First-principles data

PET-OMat-S (machine-learned potential) run on CrFe2Pd2 (space group I4/mmm) finished: bulk elastic modulus = 177 GPa
HSE06 run on SrAg2S2 (space group I41/amd), +2% uniaxial strain along [110], other dimensions held finished: mean NN distance = 2.509 Å, smallest first-neighbour distance of sulfur = 2.388 Å, maximum first-shell bond length around sulfur = 2.388 Å